Calculated properties

When cubic zirconium oxysulfide is calculated with r2SCAN+rVV10, the net magnetic moment μ is 0.00 μB per atom.

We ran r²SCAN on NaVO2(OH)2 (C2) and found that its net magnetic moment μ is 0.00 μB per atom.

We ran r2SCAN+rVV10 on Cs2BeGeSe4 (Fddd) and found that its net magnetic moment μ is 0.00 μB per atom.

When CaAl intermetallic (Pm-3m) is calculated with r²SCAN, the net magnetic moment μ is 0.00 μB per atom.

We ran r²SCAN on platinum(II) oxide (PtO) (P4_2/mmc) and found that its net magnetic moment μ is 0.00 μB per atom.

When NaLiPd2 (Imm2) is calculated with r²SCAN, the net magnetic moment μ is 0.00 μB per atom.

We ran r²SCAN on YNb7Zn2 intermetallic (P4/mmm) and found that its net magnetic moment μ is 0.00 μB per atom.

We ran r²SCAN on Na2TlBi (Fm-3m) and found that its net magnetic moment μ is 0.00 μB per atom.

When Ir4GeP (P4/mmm) is calculated with r²SCAN, the net magnetic moment μ is 0.00 μB per atom.

When KTlO (C2/m) is calculated with vdW-DF3-opt2, the net magnetic moment μ is 0.00 μB per atom.

When cesium copper sulfide (CsCu3S3) (P-62m) is calculated with r2SCAN+rVV10, the net magnetic moment μ is 0.00 μB per atom.

When Li2Cd2In (R3m) is calculated with PBEsol, the net magnetic moment μ is 0.00 μB per atom.

When bismuth trifluoride (BiF3) (Imm2) is calculated with vdW-DF-cx, the net magnetic moment μ is 0.00 μB per atom.

When elpasolite CLLB (Fm-3m) is calculated with r2SCAN+rVV10, the net magnetic moment μ is 0.00 μB per atom.

We ran r2SCAN+rVV10 on AcTe2F (Amm2) and found that its net magnetic moment μ is 0.00 μB per atom.

We ran r2SCAN+rVV10 on Hf(CN2)2 (C2/c) and found that its net magnetic moment μ is 0.00 μB per atom.

We ran r²SCAN on Cs2Nb3Sn5Br (P-6m2) (remark: the magnetic order is undecided) and found that its net magnetic moment μ is 0.05 μB per atom.

When potassium niobium molybdenum oxide (KNbMoO6) (Pmn2_1) is calculated with r²SCAN, the net magnetic moment μ is 0.00 μB per atom.

We ran HSE06+D3 on In3Se2Cl5 (P3) and found that its net magnetic moment μ is 0.00 μB per atom.

When NaLiO (Cmce) is calculated with r2SCAN+U, the net magnetic moment μ is 0.00 μB per atom.

When Hg3P2Cl2 (C2/m) is calculated with r2SCAN+rVV10, the net magnetic moment μ is 0.00 μB per atom.

We ran r2SCAN+rVV10 on magnesium chloride (MgCl2) (Pnnm) and found that its net magnetic moment μ is 0.00 μB per atom.

When ZrBrCl (P-6m2) is calculated with vdW-DF-cx, the net magnetic moment μ is 0.00 μB per atom.

When silver hydrosulfide (AgSH) (R3m) is calculated with r2SCAN+rVV10, the net magnetic moment μ is 0.00 μB per atom.